[r2SCAN meta-GGA] Hf₄PtSi₅ (P-1): mean atomic volume = 16.4 Å³ per atom
[r²SCAN+U] MgPdV2O6 (P-1): mean atomic volume = 11.4 Å³ per atom
[r2SCAN meta-GGA] NiTi2V2N3 (P3): mean atomic volume = 10.0 Å³ per atom
[r²SCAN+rVV10] Bi₂P₃Sb₃ (C2/m): mean atomic volume = 28.9 Å³ per atom
[r2SCAN meta-GGA] C₃CaPd₅ (P3): mean atomic volume = 14.1 Å³ per atom
[r²SCAN+rVV10] CoCuSe₂ (P6₃mc): mean atomic volume = 17.0 Å³ per atom
[r2SCAN meta-GGA] BaO₂₄Sr₇Tc₄Ti₄ (P4/mmm): mean atomic volume = 12.2 Å³ per atom
[r2SCAN meta-GGA] GaHfN (Pm): mean atomic volume = 14.0 Å³ per atom
[r2SCAN meta-GGA] HfNbNi₂ (R3m): mean atomic volume = 14.6 Å³ per atom
[r²SCAN+U+rVV10] CrCuF₈ (Cmcm): mean atomic volume = 12.7 Å³ per atom
[r2SCAN meta-GGA] CEuNi₃Sm₄ (Cmcm): mean atomic volume = 22.4 Å³ per atom
[HSE06 hybrid DFT] Li₄MnO₆ (R3c): mean atomic volume = 9.6 Å³ per atom